Computed values

formula  space group  system  theory  theoretical band gap [eV]
SrMg₅P₄  P3̄m1, trigonal  [112̄0]–[0001] shear strain: +2.25%  PBEsol+D3(BJ)  1.20